## KLiTa2O6 (R3)
LDA results
remark: doubtful
hole eff. mass (directional harmonic avg.): 2.183 m₀

## V2CrB6 (P6/mmm), (10-10) surface, 17.8 Å film
rMS-RPBEl results
remark: doubtful
net spin moment: 0.09 μ_B/atom

## Au4BiIn2Sb (No. 38)
HSE results
theoretical energy band gap: 0.00 eV

## Ge6Ir4La(001) slab (No. 121), thickness t = 8.9 Å
optB88-vdW results
work function φ: 4.66 eV